Ta2LaN4 (space group Cmcm), Y at the La position (Y_La), substitution level 1/6
functional: HISS
density of states within about 0.4 eV of the Fermi energy: 0.121 states/eV per atom

Zn2SeTe (space group Cm), (010) surface, 6.2 Å film
functional: SG4
calculated band-gap energy: 1.9 eV
expt.: bulk ZnSe0.5Te0.5 (alloy, F-43m): band gap = 2.12 eV

Co3FeB4 (space group Cm)
functional: PBEsol
average distance from Fe to its 7 nearest neighbors: 2.085 Å
average distance from Co to its 7 nearest neighbors: 2.093 Å

Pd2Rh (space group I4/mmm), Ir at the Rh position (Ir_Rh), substitution level 1/9
functional: PBEsol
density of states within about 0.4 eV of the Fermi energy: 1.647 states/eV per atom
spin polarization near the Fermi level: -3.06 %
net magnetic moment of the simulation cell (spin only): 7.817 Bohr magnetons
largest atomic spin magnetic moment: 0.512 Bohr magnetons

Zn3Cd4SeTe6 (space group R3m), neutral Te on the Cd site (Te_Cd) (site 1 of 4), supercell size: 42 atoms, reference: pure elements
functional: PBEsol
defect formation energy: 2.2 eV

ZnNi4O5 (space group C2/m)
functional: HSE06
remark: not the ground state; doubtful
calculated band-gap energy: 3.4 eV

InPtTh (space group P-62m), neutral Pt on the Th site (Pt_Th), 27-site supercell
functional: r2SCAN
average nearest-neighbor outward relaxation at the defect site: 0.004 Å
maximum change in position of a host atom: 0.266 Å

TiSnS3Se, sheet
functional: r2SCAN
remark: doubtful
valence band maximum below the vacuum level: 6.3 eV

SmRu2Si2 (space group I4/mmm), (100) surface, 4.2 Å film
functional: LDA
density of states within about 0.2 eV of the Fermi energy: 3.183 states/eV per atom
spin polarization near the Fermi level: 78.02 %
largest atomic spin magnetic moment: 5.571 Bohr magnetons

In6P3AsSb2 (space group Pm), neutral P vacancy (site 3 of 3), 24-atom cell, from the pure elements
functional: HSE06
remark: doubtful: it includes the strain energy of another functional's geometry
defect formation energy: 2.5 eV

Ag5F3Br2(1 0 0) (space group C2/m), film 5.1 angstroms in thickness
functional: HSEsol+SOC
calculated band-gap energy: 2.3 eV

Mo3W2Nb2C7 (space group P3m1)
functional: r2SCAN
density of states within about 0.4 eV of the Fermi energy: 0.349 states/eV per atom

L12 SnPt3, Be at the Pt position (Be_Pt), 8.33% Be-doped
functional: HSE03
density of states within about 0.4 eV of the Fermi energy: 0.288 states/eV per atom

RhLa2CaBa (space group P4/mmm), neutral O interstitial (O_i), supercell size: 30 atoms, reference: pure elements
functional: OFR2
remark: doubtful: it includes the strain energy of another functional's geometry
defect formation energy: -5.4 eV

GaV3C (space group Cmcm)
functional: r2SCAN
a: 2.970 Å
length of lattice vector b: 10.17 Å
lattice constant c: 7.938 Å

Ti2HfGe2 (space group P4/mbm)
functional: mBEEF
density of states within about 0.4 eV of the Fermi energy: 0.724 states/eV per atom

Al2Pt2Ba (space group P4/nmm), neutral Ba vacancy defect (Vac_Ba), 30-site supercell
functional: r2SCAN
density of states within about 0.4 eV of the Fermi energy: 0.493 states/eV per atom

Mg4Sc5Al (space group P4/mmm), neutral Al-on-Mg antisite (8-fold site), 40-atom cell
functional: r2SCAN+rVV10
density of states within about 0.4 eV of the Fermi energy: 0.839 states/eV per atom

AlCu2Ag(0 0 1) (space group Pmmn), film 14.0 angstroms in thickness
functional: PBEsol
specific surface energy: 1.2 J m-2

Ni3Ru4(1 0 0) (space group C2/m), film 8.5 angstroms in thickness
functional: r2SCAN
mean NN distance: 2.467 Å
film thickness (nucleus to nucleus): 7.652 Å
closest atom–atom distance: 2.397 Å

Al2Co10Mo2NbTa (space group Imm2)
functional: AM05
remark: doubtful: it includes the strain energy of another functional's geometry
mixing energy relative to TaMoCo5Al and NbMoCo5Al in the Amm2 structure: 0.068 meV per atom

K2Po(1 1 1) (space group Fm-3m), film 9.6 angstroms in thickness
functional: HSE06
E_vac − E_CBM: 1.6 eV

Ga2In3P2Sb3 (space group C2)
functional: HSE06
calculated maximum bandgap in the neighbourhood of the Fermi energy: 0.809 eV
calculated energy separation between the highest filled and lowest empty states: 0.809 eV

Nb2Co2In (space group P4/mbm), (100) surface, 14.0 Å film
functional: r2SCAN+rVV10
work function Φ: 4.2 eV

Pt5Zr3 (space group P4/mmm), Na at the Zr position (Na_Zr) (14-fold site), substitution level 1/12
functional: HSE06
density of states within about 0.4 eV of the Fermi energy: 0.400 states/eV per atom

VInCaF6 (space group P312), neutral Ca self-interstitial (Ca_i), 27-site supercell
functional: PBEsol
net magnetic moment of the simulation cell (spin only): 8 Bohr magnetons
largest atomic spin magnetic moment: 2.178 Bohr magnetons

NbCl3Br (space group C2/m)
functional: r2SCAN+D3(BJ)
heat of formation: -1.5 eV atom⁻¹

NiCo5Cr2 (space group I4/mmm)
functional: PBEsol
remark: doubtful
density of states within about 0.4 eV of the Fermi energy: 1.161 states/eV per atom
spin polarization near the Fermi level: -50.98 %
Hill shear modulus: 159.5 GPa
Hill-averaged Young's modulus: 388.6 GPa
largest atomic spin magnetic moment: 1.552 Bohr magnetons
mixing energy relative to CrNi3 and CrCo3 in the Pm-3m structure: 6.411 meV per atom

Nb2CN (space group P63/mmc), Cl substituting for C, 1 in 8
functional: r2SCAN
density of states within about 0.4 eV of the Fermi energy: 0.393 states/eV per atom

chalcopyrite GaCuS2
functional: mBEEF
calculated maximum bandgap in the neighbourhood of the Fermi energy: 1.335 eV
calculated energy separation between the highest filled and lowest empty states: 1.335 eV
expt.: band gap = 2.33 eV

Hf3RhCoCuAl3 (space group P-6), neutral Al-on-Hf antisite, 27-atom cell
functional: r2SCAN
density of states within about 0.4 eV of the Fermi energy: 0.405 states/eV per atom

Ga2GeS(1 1 0) (space group I-42d), film 7.9 angstroms in thickness
functional: r2SCAN
E_vac − E_CBM: 3.9 eV